Calculated properties

La2Al2S in R-3m, on the lattice of La2Al2Se by GGA-PBEsol -> density of states N(E) averaged over approximately E_F ± 0.2 eV 0.415 states/eV per atom, isotropically averaged Drude plasma energy 2.621 eV, Drude ħω_p (ab-plane component) 2.587 eV, Drude plasma energy ħω_p along the c axis 2.689 eV, direction-averaged ρλ 32.05 10⁻¹⁶ Ω m², ρ_0λ within the basal plane 33.11 10⁻¹⁶ Ω m²